monoclinic RbKRe₄As₄ (rubidium potassium rhenium arsenide) in C2/m, +0.5% isotropic strain within the (010) plane / GGA-PBE / density of states within about 0.2 eV of the Fermi level 0.488 states/eV per atom
TaSi4C5 in P3m1, -1.5% biaxial strain in the (0001) plane / GGA-PBEsol / density of states within about 0.2 eV of the Fermi level 0.317 states/eV per atom / energy relative to the unstrained cell 8.628 meV/atom / mean in-plane stress, positive in tension -8.179 GPa
trigonal Al-Cu compound Al₂Cu in P3̄m1, +2% isotropic strain within the (0001) plane / LDA / density of states within about 0.2 eV of the Fermi level 0.230 states/eV per atom / mean in-plane stress, positive in tension 3.254 GPa
TiMoS4 in P-6m2, -0.75% uniaxial strain along [1-100] / PBE+D3(BJ) (remark: doubtful: the average over energy may be far from the value at the Fermi level itself, and can even change the other way) / density of states within about 0.2 eV of the Fermi level 0.194 states/eV per atom
1T-rhodium ditelluride / vdW-DF2 (remark: doubtful: it relaxed to a cell whose proportions differ from the given one's by over 8%) / density of states within about 0.2 eV of the Fermi level 0.692 states/eV per atom / mean Fermi velocity 4.570 10⁵ m/s
trigonal PtTaS₂Se₂ in P3̄m1 / PBE+D3(BJ) / density of states within about 0.2 eV of the Fermi level 0.339 states/eV per atom
tetragonal MoOS in P4/nmm / r²SCAN+D3(BJ)-ATM+SOC / density of states within about 0.2 eV of the Fermi level 0.520 states/eV per atom
tetragonal Al₂TlCAs in P4mm, keeping the TlAl₂CP lattice / LDA (remark: doubtful) / density of states within about 0.2 eV of the Fermi level 0.171 states/eV per atom
HfTaN2 in P-6m2 / LDA / density of states within about 0.2 eV of the Fermi level 0.313 states/eV per atom / mean Fermi velocity 5.045 10⁵ m/s
Ag in Fm-3m, +1.5% uniaxial strain along [110] / GGA-PBE / density of states within about 0.2 eV of the Fermi level 0.264 states/eV per atom / mean Fermi velocity 14.19 10⁵ m/s
Cu2SnBi in P-6m2 / RPBE / density of states within about 0.2 eV of the Fermi level 0.416 states/eV per atom
cubic Ru-Co-Al compound RuCoAl₂ in Fm3̄m / GGA-PBEsol / density of states within about 0.2 eV of the Fermi level 0.625 states/eV per atom / mean Fermi velocity 4.203 10⁵ m/s